DFT results

| Compound | Space group | Case | Theory | Remark | Effective mass of electrons [m₀] |
|---|---|---|---|---|---|
| orthorhombic Pb4Zr2Sb2O13 | Imm2, orthorhombic | at 6 GPa | GGA-PBEsol | - | 0.34 |
| InGaS2 | - | atomically thin sheet, -0.5% biaxial strain in its plane | RPBE | - | 0.23 |
| ZrHfO4 | P21212 | - | MS2 | - | 1.38 |
| tetragonal Sr3Hf2ZrO9 | P4/mmm, tetragonal | - | SCAN | - | 0.53 |
| SrSnO2 | P4mm | - | mBJ | - | 0.60 |
| orthorhombic cadmium sulfate | Cmcm, orthorhombic | - | GGA-PBEsol | - | 0.43 |
| cubic tin disulfide | Fd-3m, cubic | +1.6% uniaxial strain along [111], other dimensions held | GGA-PBE | - | 0.41 |
| monoclinic MgVAsO6 | Cm, monoclinic | - | r²SCAN | doubtful | 2.96 |
| tetragonal LaYLu2O6 | P4/mmm, tetragonal | - | GGA-PBEsol | - | 0.66 |
| Ba3Sn2TiO9 | P4/mmm | -0.8% biaxial strain in the (100) plane | GGA-PBEsol | - | 0.26 |
| cubic Ge3C5 | P-43m, cubic | - | optB86b-vdW | - | 0.35 |
| HfTiN2O | Cm | - | GGA-PBE | doubtful | 1.46 |
| rhombohedral Al5Ga2N7 | R3m, rhombohedral | - | GGA-PBEsol | - | 0.40 |
| tetragonal Pb2HfZrO6 | P4/mmm, tetragonal | - | GGA-PBE | doubtful | 0.27 |
| orthorhombic MgZn4O5 | Imm2, orthorhombic | +1.2% uniaxial strain along [010] | r²SCAN | - | 0.23 |
| rhombohedral GaAlO3 | R3c, rhombohedral | +3% uniaxial strain along [0001], other dimensions held | GGA-PBEsol | - | 0.31 |
| orthorhombic LaTiNO2 | Pmma, orthorhombic | - | mBJ | doubtful | 0.69 |
| trigonal AlIn2N3 | P-3m1, trigonal | - | GGA-PBE | - | 0.12 |
| Na3AlCSe | Ima2 | +2% biaxial strain in the (001) plane | GGA-PBEsol | - | 0.17 |
| rhombohedral Cd3ZnSeTe3 | R3m, rhombohedral | at 1 GPa | LDA | - | 0.06 |
| rhombohedral KLiTa2O6 | R3, rhombohedral | -2.4% biaxial strain in the (0001) plane | GGA-PBE | - | 1.15 |
| TiPtS2Se2 | Pm | - | optB86b-vdW | doubtful | 0.54 |
| MnReS4 | P-1 | -0.75% uniaxial strain along [001] | PBE+D3(BJ) | doubtful: the result may have an error that comes from the set-up or the analysis | 4.70 |
| BiScO3 | R3c | -1% biaxial strain in the (0001) plane | mBJ | - | 0.71 |